Calculated properties

Q: What does DFT-HSE06 give for BaCaSiO4 (P3m1)?
A: The calculated minimum direct band gap is 6.09 eV.